Crystal; System; Functional; Remark; Energy required for removal at the least strongly held site found, any ligands being taken from the surface [eV]
rearranged form of bare C54-TiSi2(001), after adsorbing 11.5 Cl per nm²; removal of one surface atom as TiCl3(g), 1.57 nm² cell; rev-vdW-DF2//r2SCAN+rVV10; "not checked against measurements; a rebuilt layer, which a real surface needn't reach; an upper bound"; 2.09
AlN(10-10), with one NH2 on each top Al and one H on each top N, after replacing 6.5 NH2 per nm² by F; removal of one surface atom as AlF3(g), 0.93 nm² cell; r2SCAN+rVV10; "not checked against measurements; an upper bound"; 7.87
initially bare bixbyite In2O3(111) surface at an adsorbed HF coverage of 6.8 nm⁻²; removal of one surface atom as InF3(g), 1.78 nm² cell; rev-vdW-DF2//r2SCAN+rVV10; "not checked against measurements; a rebuilt layer, which a real surface needn't reach; an upper bound"; 4.29
O-covered Cu(111) at a coverage of 9.1 O atoms/nm², starting from the clean surface; removal of one surface atom as Cu(g), 0.66 nm² cell; r2SCAN+rVV10; "not checked against measurements; a rebuilt layer, which a real surface needn't reach; an upper bound"; 4.29
bare Ni(110) surface; removal of one surface atom as Ni(g), 0.68 nm² cell; r2SCAN+rVV10; "not checked against measurements; an upper bound; its electronic state is in doubt"; 5.33
initially bare Ir(111), after adsorbing 3.9 Cl per nm²; removal of one surface atom as IrCl3(g), 0.76 nm² cell; RPBE//r2SCAN+rVV10; "not checked against measurements; an upper bound"; 5.16
initially bare wurtzite ZnO(10-10), after adsorbing 1.5 HBr per nm²; removal of one surface atom as ZnBr2(g), 1.34 nm² cell; rev-vdW-DF2//r2SCAN+rVV10; "not checked against measurements; an upper bound"; 3.91
surface-aminated monoclinic HfO2(001) with 3.8 × 10¹⁴ bridging NH2/cm² and 3.8 × 10¹⁴ bridging OH/cm², after adsorption of 7.6 × 10¹⁴ HCl/cm²; removal of one surface atom as H2O(g), 1.05 nm² cell; r2SCAN+rVV10; "not checked against measurements; a rebuilt layer, which a real surface needn't reach; an upper bound; the starting surface has a lower form"; 1.82